When O replacing N next to Zn replacing Al in AlN (aluminum nitride) (charge +1, spin 1/2, about Cs symmetry, nucleus: N with 3 Al at 1.86 to 1.90 Å and 1 Zn at 1.92 Å, 3.26 Å from the atom with the most spin, mean of 2 alike) is calculated with r2SCAN on HSE06 geometries, the ¹⁴N nuclear quadrupole coupling constant is 1.43 MHz and the N↑ − N↓ in the atom's Voronoi cell is 0.101 electrons.